Computed values

Task: estimate the DFT-LDA result for monoclinic FeRbSe2 (space group C2/c, monoclinic).
Answer: calculated maximum bandgap in the neighbourhood of the Fermi energy 0.456 eV and calculated E_LUMO − E_HOMO 0.456 eV